First-principles data

[r²SCAN+rVV10] bare Mo(110), surface Mo atom (bonded to 10 Mo, and to C of the adsorbate; 0.1 Å above the adsorbate-free surface's top heavy atom; one of 2 alike) beside intact adsorbed C2H4, coverage 0.89 per nm² (remark: at best metastable, as a reacted form is lower): minimum Mo–Mo bond length = 2.65 Å, max. Mo-Mo bond distance = 3.18 Å, surface–adsorbate Mo–C bond length = 2.47 Å